Calculated properties

formula	space group	system	functional	remark	result
SiC (silicon carbide)	P63mc	cleavage along the (01-12) plane, 4H polytype, a corrugated cut whose sides interlock by 0.10 Å, with C outermost on one side and Si on the other	PBEsol on rescaled r2SCAN geometries	not checked against measurements; may be of another magnetic state; may depend on the slab's thickness	unrelaxed work of separation (both surfaces combined) 8.82 J/m²
monoclinic zirconia	P21/c	Cl_O–Mg_Zr pair, charge -1, on the O site with 3 Zr at 2.05 to 2.16 Å, atom: Cl with 1 Mg at 2.32 Å, 2 Zr at 2.46 to 2.54 Å and 6 O at 2.70 to 2.96 Å, part of the defect	r2SCAN ΔSCF	such values missed their lab check, which had only other elements	Cl 2p XPS chemical shift vs. Cl on the O site (q = +1) -0.67 eV; initial-state term of ΔEB(Cl 2p) (reference: Cl on the O site, defect charge +1) -0.78 eV; final-state component of the Cl 2p CLS (vs. Cl_O with q = +1) 0.11 eV
hydroxylated cubic bixbyite Y2O3(111) (3.1 bridging OH/nm²)	-	surface O atom (bonded to 2 Y, and to Si of the adsorbate; 0.2 Å above the adsorbate-free surface's top heavy atom) beside the adsorbed product of the step O-H* + SiH3(NiPr2) → O-SiH3* + HNiPr2, surface coverage 0.52 nm⁻²	HSE06 ΔSCF on r2SCAN+rVV10 geometries	its lab check passed, but had no case like this; the product may have lower forms	BE(O 1s) relative to E_vac of the surface prior to adsorption (single-line experimental calibration) 534.81 eV; O 1s BE shift from the substrate signal 2.00 eV
cod release from surface-bound IrO(cod) on Ir(100), with both fragments remaining adsorbed	-	cod: 1,5-cyclooctadiene	RPBE//rev-vdW-DF2	further bonds break past the saddle	energy barrier for the surface reaction from the adsorbed initial state 2.53 eV
a-In-Ga-O (cation ratio In:Ga = 1:5)	-	O atom (neighbours Ga at 1.88 Å (which has 5 O), Ga at 1.89 Å (5 O), Ga at 1.98 Å (4 O); 2.93 Å from the defect) at an O vacancy (charge 0; the missing O was bonded to 3 Ga; nearest metals Ga at 1.4 Å, Ga at 1.7 Å, Ga at 2.8 Å, Ga at 3.1 Å and Ga at 3.3 Å), 1 eV line broadening, absolute energy scale set by the measured peak of ZnO	r2SCAN with a full core hole	not checked against measurements; a learned potential made the glass; includes a lasting rearrangement of the glass	O K-edge absorption intensity at the top of peak 1 of 4 (as a cross section) 0.83 Mb; cross section at the 2nd of 4 maxima in the O K-edge NEXAFS 0.66 Mb; maximum cross-section of the 3rd of 4 peaks in the O K-edge absorption spectrum 0.88 Mb; O K-edge NEXAFS peak height (absolute cross section, 4th of 4 peaks) 0.90 Mb
a-Ga-Zn-O (cation ratio Ga:Zn = 2:1)	-	O atom (bonded to 2 Ga and 1 Zn; 3.59 Å from the defect) at an O vacancy (charge 0; the missing O was bonded to 2 Ga and 1 Zn; nearest metals Ga at 1.6 Å, Zn at 1.8 Å, Ga at 2.3 Å, Ga at 2.5 Å and Zn at 3.4 Å)	LAK on r2SCAN geometries	such values missed their lab check; a learned potential made the glass	nuclear quadrupole coupling constant C_Q of ¹⁷O 5.07 MHz
Ag solute at the (11-22)[1-100] symmetrical tilt grain boundary in hcp Ru	-	Γ = 1/0.95 atoms/nm²	RPBE	only its sign in r2SCAN was checked against measurements	Rice-Wang change in work of separation per solute atom, solute at its most stable site on either fracture surface (negative if embrittling) -1.98 eV
(10-10) LaCl3 surface	-	ligand transfer Cl* + HI → I* + HCl, which hands I to a top La atom (originally bonded to 8 Cl), A = 1.96 nm² per surface cell	rev-vdW-DF2//r2SCAN+rVV10	r2SCAN+rVV10 missed its lab check on barriers; a lower path may exist; the saddle covers only part of the step; the saddle may be that of another motion	forward activation barrier starting from the adsorbed reactant 0.70 eV; saddle-point energy relative to the separated reactants 0.30 eV; reverse activation barrier relative to the adsorbed products 0.43 eV; overall barrier height with desorption, max(Ej − Ei) for state j after state i 0.70 eV
PtO(cod) adsorbed on Pt(111)	-	cod: 1,5-cyclooctadiene	rev-vdW-DF2	-	shortest bond between an Pt atom of the adsorbate and an Pt atom of the surface 2.60 angstrom; shortest adsorbate-to-substrate O–Pt bond distance 2.08 angstrom; length of the longest Pt-C bond within the adsorbed species 2.21 angstrom; length of the longest C-C bond within the adsorbed species 1.54 angstrom; Pt–O bond length in the adsorbate 2.03 angstrom
alpha-quartz germanium dioxide	P3121	Hf_Ge–V_O pair, charge +2, atom: O with 3 Ge at 1.87 to 1.93 Å, 1.9 Å from the defect	r²SCAN	-	ground-state partial charge on oxygen from Bader analysis -1.28 e; Δq_Bader(O) relative to the pristine bulk -0.02 e
diamond-cubic germanium	Fd-3m	Ir_Ge defect	HSE	an unsure finite-size correction; unreliable, as a larger cell changes the relaxation energy greatly; this method missed its lab check on levels	Franck–Condon relaxation energy on hole trapping by the -1 charge state 0.30 eV
the reaction CH3N* → CH3* + N* on Ni/Si-terminated NiSi(010) (axes b < a < c)	-	-	rev-vdW-DF2	not checked against measurements	reaction energy relative to isolated adsorbed species, without coadsorbate interactions -0.40 eV
gaseous Cu(CH3C(O)CHC(CH2)O)(P(CH3)3)	-	-	ωB97X-D3(BJ)	-	dipole moment 3.60 D
rearranged amorphous Al2O3 with F	-	one impact of a neutral 50 eV Ar atom, θ = 0° from the surface normal, impact parameter b = 0.41 Å (Al, depth 1.6 Å) and 1.94 Å (O, depth 0.8 Å), T_slab = 0 K, depth = 0 at the topmost host atom, negative above	r2SCAN molecular dynamics	one trajectory, not a mean; a learned potential made the glass	Ek(slab) after 32.6 fs 26.20 eV; Ek(slab) after 50.4 fs 25.24 eV; Ek(slab) after 151 fs 15.60 eV; Ek(slab) after 210 fs 15.70 eV; Ek(slab) after 261.6 fs 13.80 eV; Ek(slab) after 314.4 fs 12.06 eV
amorphous In-Zn oxide (In:Zn = 1:2)	-	O atom (of a hydroxyl; neighbours In at 2.22 Å (which has 6 O), In at 2.26 Å (6 O), Zn at 2.29 Å (5 O); H at 0.973 Å; 0.97 Å from the defect) at interstitial H (charge +1; as a hydroxyl; nearest metals Zn at 2.3 Å, Zn at 2.5 Å, In at 2.7 Å, In at 2.7 Å and In at 2.7 Å), 1 eV broadening, energy scale calibrated to ZnO's measured peak	LAK with a full core hole on r2SCAN geometries	such values missed their lab check; a learned potential made the glass	oxygen K-edge XAS onset (0.25 Mb cross-section threshold) 533.23 eV; normalized first moment of the O K-edge XAS spectrum over 528–548 eV 539.26 eV; O K-edge XANES peak energy (peak 1 of 2) 535.6 eV; hν at the 2nd of 2 O K-edge absorption maxima 539.2 eV
bare rhodium (111) substrate	-	band of the symmetric C-H stretch of CH3 bonded to In (2 modes per cell) at the reacting site after the step InMe3 → InMe2* + Me*, A_cell = 1.0 nm²	r2SCAN+rVV10	not checked against measurements; the product may have lower forms	IR intensity per cell with the field normal to the surface 11 km/mol
a single Ti adatom on Au(111) under 1.5% of biaxial tension	-	-	r2SCAN+rVV10	this method missed its lab check on metal adatoms	adsorption energy relative to the free atom (negative = bound) -3.751 eV
HfO2:Se in the polar Pca21 orthorhombic phase, 6.25% anion-site substitution	-	fully relaxed Hf32O60Se4 supercell, single-domain, x_1 along the long axis and x_3 along P, with P referenced to fluorite	r²SCAN	not checked against measurements	piezoelectric charge coefficient (d33) -3.9 pm/V; piezoelectric charge coefficient (d31) -3.2 pm/V; piezoelectric charge coefficient (d32) 1.1 pm/V; piezoelectric charge coefficient (d15) -1.4 pm/V; piezoelectric charge coefficient (d24) 6.3 pm/V; d33,f of a substrate-clamped film along the c axis -4.45 pm/V
the gas-phase dissociative ionization e⁻ + ZrCl4(NCMe) → ZrCl3(NCMe)⁺ + Cl + 2 e⁻	-	NCMe: acetonitrile	CCSD(T)//ωB97X-D3(BJ)	not checked against measurements	thermodynamic threshold energy at 0 K 10.59 eV
aqueous oxidation of the Si-Si bond of Si(OH)3-Si(OH)3 (a cluster model of silicon) by peracetic acid	-	3 extra explicit H2O, [etchant] = 1 M, multistep oxidation pathway	ωB97M-V/SMD//B3LYP-D4	this method missed its lab check	electronic energy of the entrance-channel complex relative to the separated-reactant asymptote -61.8 kJ mol⁻¹; ΔE‡_el (separated reactants → TS1, Si-O bond formation) 11.4 kJ mol⁻¹; Eel(adduct intermediate) − Eel(separated reactants) -14.7 kJ mol⁻¹; Eel(TS2) − Eel(separated reactants) for Si-O bond formation, Si-Si and O-O bond cleavage and H transfer -0.7 kJ mol⁻¹; Eel(product complex) − Eel(separated reactants) -671.2 kJ mol⁻¹
ordered Hf0.5Zr0.5O2	Pc	Al_Zr–Y_Hf pair, polar orthorhombic phase, Hf and Zr in alternate (001) planes, charge -1, spin 1/2, about C1 symmetry, nucleus: Zr with 7 O at 2.02 to 2.40 Å, 2.4 Å from the atom with the most spin	HSE	this charge is never the stable one; the isotropic part is numerically unsure by about 3 MHz; the isotropic part lacks core polarization	A(⁹¹Zr) principal value (smallest in magnitude) 6.44 MHz; ⁹¹Zr hyperfine interaction tensor eigenvalue of second-largest magnitude 6.94 MHz; ⁹¹Zr principal hyperfine coupling constant of largest magnitude 7.34 MHz
2H-tungsten diselenide	P63/mmc	Cl_Se defect, 2H structure, cell fixed at measured values, net charge +1, local symmetry C_3v	HSE	-	average distance between the defect Cl atom and 3 neighboring W atoms 2.451 angstrom
single GaS sheet on a polar monolayer Ga2Te3 substrate of the α-In2Se3 structure type	-	30°-twisted 2×2-on-√3×√3 heterostructure, misfit strain in the polar layer, its tetrahedral side in contact, its dipole directed toward GaS	rev-vdW-DF2 with spin-orbit coupling	not checked against measurements	computed VBM–CBM gap 0.15 eV
RhAl(001)/PbZr0.5Ti0.5O3(001)/RhAl(001) capacitor (P4mm film, Rh-terminated electrodes) under short-circuit boundary conditions	-	16 cation planes thick, ending in (Zr,Ti)O2 below and PbO above, ordered alloy, CsCl-type RhAl strained to fit the film, abrupt single-domain model, at the top electrode	r2SCAN+rVV10	this method missed its lab check; the electrode is strained by up to 5.2%; a band edge is near the Fermi level in r2SCAN+rVV10, so carriers may spill into the film; includes any change in the interface's bonding	switching-induced shift of the electron injection barrier (P away from minus toward the electrode) 0.51 eV; λ_eff of the electrode/film interface 0.030 angstrom